Calculated properties

According to r2SCAN+rVV10, Ba2GeSb4S10 (space group P4_2/mbc) has a ground-state exciton binding energy including lattice screening of 0.0225 eV, a radius of the lowest excitonic state with phonon screening of 16.7 Å, an ionic-screening reduction in Eb relative to its value with electronic screening only (lowest exciton, direct or indirect) of 72 % and a 90th-percentile phonon energy weighted by contribution to ionic screening of 48 meV.